VNb2TaSi4 (Pmmm), at 12 GPa
functional: DFT (r2SCAN)
lattice constant a: 3.413 Å
lattice constant b: 4.427 Å
lattice constant c: 7.457 Å
density: 7.812 g/cm³
mean distance to the nearest neighbour: 2.509 Å
mean distance from the Nb site to its 12 nearest neighbours: 2.762 Å

CdMg₂GeO₄ (Cm, monoclinic)
functional: SevenNet-l3i5 (machine-learned potential)
remark: doubtful: it includes the strain energy of another functional's geometry
energy of formation: -1.57 eV per atom

Co₃FeSc₂ (R3̄m, rhombohedral), -0.8% (0001) biaxial strain
functional: DFT (PBEsol)
lattice constant a: 4.835 Å
density: 6.919 g/cm³
mean distance to the nearest neighbour: 2.498 Å
shortest distance from Fe to its first shell of neighbours: 2.367 Å
longest distance from Fe to its first shell of neighbours: 2.367 Å

Ga₄CoMn₃ (P4/mmm, tetragonal), (110) in-plane biaxial strain of +2%, no out-of-plane cell relaxation
functional: DFT (PBEsol)
net moment: 0.91 μB per atom